* InGaZnO₄ (amorphous, low density, 5.24 g/cm³), O atom (of a hydroxyl; neighbours Zn at 1.96 Å (which has 4 O), In at 2.13 Å (5 O); H at 0.966 Å; 0.97 Å from the defect) at interstitial H (charge +1; as a hydroxyl; nearest metals Zn at 2.5 Å, In at 2.7 Å, Ga at 3.2 Å, Ga at 3.4 Å and Zn at 3.5 Å), smeared by 1 eV, energy axis anchored to the peak position measured for ZnO: r2SCAN with a full core hole (remark: not checked against measurements; a learned potential made the glass) oxygen K-edge photoabsorption cross section at peak 1 of 4 1.66 Mb, peak absorption cross section at the oxygen K edge (2nd peak out of 4) 0.73 Mb, O K-edge XANES intensity at the top of peak 3 of 4 (as a cross section) 0.48 Mb, O K-edge NEXAFS peak height (absolute cross section, 4th of 4 peaks) 0.56 Mb
* In-Ga-Zn oxide (amorphous, 1:1:2 metal atomic ratio), O atom (neighbours Ga at 1.93 Å (which has 3 O), Zn at 1.96 Å (4 O), In at 2.13 Å (5 O), Zn at 2.25 Å (5 O); 3.06 Å from the defect) at an O vacancy (charge 0; the missing O was bonded to 2 Ga and 1 Zn; nearest metals Ga at 1.5 Å, Ga at 1.7 Å, Zn at 2.0 Å, Zn at 3.5 Å and Ga at 3.6 Å), smeared by 1 eV, energy axis anchored to the peak position measured for ZnO: LAK with a full core hole on r2SCAN geometries (remark: not checked against measurements; a learned potential made the glass) oxygen K-edge photoabsorption cross section at peak 1 of 3 0.83 Mb, peak absorption cross section at the oxygen K edge (2nd peak out of 3) 0.91 Mb, O K-edge XANES intensity at the top of peak 3 of 3 (as a cross section) 0.43 Mb
* In-Ga-Zn oxide (amorphous, 2:2:1 metal atomic ratio), O atom (neighbours In at 2.04 Å (which has 5 O), In at 2.09 Å (5 O), Zn at 2.31 Å (6 O), In at 2.37 Å (6 O)), pristine structure from quench run 6, 1 eV line broadening, absolute energy scale set by the measured peak of ZnO: LAK with a full core hole on r2SCAN geometries (remark: not checked against measurements; a learned potential made the glass) oxygen K-edge photoabsorption cross section at peak 1 of 4 0.72 Mb, peak absorption cross section at the oxygen K edge (2nd peak out of 4) 0.74 Mb, O K-edge XANES intensity at the top of peak 3 of 4 (as a cross section) 0.65 Mb, O K-edge NEXAFS peak height (absolute cross section, 4th of 4 peaks) 0.43 Mb
* In-Ga-Zn oxide (amorphous, 1:3:6 metal atomic ratio), O atom (of a hydroxyl; neighbours Zn at 2.01 Å (which has 4 O), Zn at 2.01 Å (4 O), Ga at 2.03 Å (5 O); H at 0.997 Å; 1.0 Å from the defect) at interstitial H (charge +1; as a hydroxyl; nearest metals Zn at 2.3 Å, Zn at 2.4 Å, Ga at 2.5 Å, Zn at 2.6 Å and Ga at 2.7 Å), smeared by 1 eV, energy axis anchored to the peak position measured for ZnO: r2SCAN with half a core hole (remark: not checked against measurements; a learned potential made the glass) oxygen K-edge photoabsorption cross section at peak 1 of 2 0.72 Mb, peak absorption cross section at the oxygen K edge (2nd peak out of 2) 1.83 Mb